CaRhGe3 (I4mm) was studied in PBEsol+DMFT, where its long-time d-shell moment in the paramagnet (maximum over sites) equals 0.038 Bohr magnetons, its largest instantaneous d-shell magnetic moment equals 1.133 Bohr magnetons and its quasiparticle mass renormalisation equals 1.022.